Simulation summary

[LDA] NiAs-type barium monoxide (P63/mmc), under 8 GPa (remark: doubtful): reciprocal of the direction-averaged inverse hole effective mass = 1.026 m_0
[r2SCAN] Rh2RuAl4 (R3m), under biaxial strain of +1% in the (0001) plane: a = 2.845 Å, c-axis length = 43.82 Å, ρ = 6.728 g/cm^3, average nearest-neighbor distance ⟨dNN⟩ = 2.549 Å, shortest Al nearest-neighbour distance = 2.540 Å, longest center-to-vertex distance in the Al coordination polyhedron = 2.864 Å